DFT results

[r2SCAN+D3(BJ)+SOC] SnGe₃C₂ (P3m1, No. 156), (11-20) face, slab thickness = 7.2 Å: electronic DOS in a window of about ±0.2 eV centered on the Fermi energy = 0.280 states/eV per atom
[HSE12s+SOC] InIr₂Zr (I4/mmm, No. 139), (100) face, slab thickness = 8.6 Å: electronic DOS in a window of about ±0.2 eV centered on the Fermi energy = 0.422 states/eV per atom
[r²SCAN] VLaOSe₂ (C2/m, No. 12), (010) face, slab thickness = 5.8 Å: electronic DOS in a window of about ±0.2 eV centered on the Fermi energy = 0.172 states/eV per atom, spin polarization near the Fermi level = 97.71 %, largest atomic spin magnetic moment = 2.340 μ_B
[r²SCAN] GaRhYCa (Amm2, No. 38), (010) face, slab thickness = 4.0 Å: electronic DOS in a window of about ±0.2 eV centered on the Fermi energy = 0.666 states/eV per atom
[rVV10] VHf₃S₂Se₆ (Cm, No. 8), two-dimensional (2D) nanosheet, thickness 1 layer: electronic DOS in a window of about ±0.2 eV centered on the Fermi energy = 0.425 states/eV per atom, spin polarization near the Fermi level = 84.88 %, largest atomic spin magnetic moment = 1.220 μ_B
[LDA] ScRhCu2 (I4/mmm), (100) surface, 3.7 Å film: electronic DOS in a window of about ±0.2 eV centered on the Fermi energy = 0.420 states/eV per atom
[MS-PBEl] Ca2Pd6Ga (C2/m), (001) surface, 5.9 Å film: electronic DOS in a window of about ±0.2 eV centered on the Fermi energy = 0.277 states/eV per atom
[PBEsol] Fe₂CaSiP (I4mm, No. 107), (100) face, slab thickness = 3.9 Å: electronic DOS in a window of about ±0.2 eV centered on the Fermi energy = 0.991 states/eV per atom, spin polarization near the Fermi level = -44.19 %, largest atomic spin magnetic moment = 1.601 μ_B
[r²SCAN] PdAuSnSb, (11-20) film, about 8 Å thick, with In for the outermost Sn: electronic DOS in a window of about ±0.2 eV centered on the Fermi energy = 0.454 states/eV per atom
[HSE06] Hf2Rh2In (P4/mbm), (100) surface, 3.8 Å film (remark: doubtful): electronic DOS in a window of about ±0.2 eV centered on the Fermi energy = 0.550 states/eV per atom
[SCAN+rVV10] Ta4Cr, (100) film, about 7 Å thick ({210} on the underlying cubic axes), with Hf for the outermost Ta: electronic DOS in a window of about ±0.2 eV centered on the Fermi energy = 1.253 states/eV per atom
[r2SCAN+SOC] CaMg4Au2 (P42/mnm), (001) surface, 11.1 Å film (remark: doubtful): electronic DOS in a window of about ±0.2 eV centered on the Fermi energy = 0.424 states/eV per atom
[mBEEF] Pt₂TaSi₃, slab cut parallel to the (010) plane, film thickness ~9 Å, plane indexed on the ordered lattice, Ti replacing the outermost Ta atoms: electronic DOS in a window of about ±0.2 eV centered on the Fermi energy = 0.433 states/eV per atom
[PBEsol] Ga₄CuRh₃ (I4/mmm, No. 139), (100) face, slab thickness = 8.0 Å: electronic DOS in a window of about ±0.2 eV centered on the Fermi energy = 0.399 states/eV per atom
[PBEsol] GaHf₆P₂ (P-62m, No. 189): electronic DOS in a window of about ±0.2 eV centered on the Fermi energy = 0.264 states/eV per atom, G_VRH = 84.18 GPa, E_VRH = 212.8 GPa, second-order elastic constant C11 = 264.5 GPa, second-order elastic constant C12 = 99.61 GPa, second-order elastic constant C13 = 102.7 GPa
[r²SCAN] In₃Ag₂ (C2/m, No. 12), (100) face, slab thickness = 4.5 Å (remark: doubtful): electronic DOS in a window of about ±0.2 eV centered on the Fermi energy = 0.396 states/eV per atom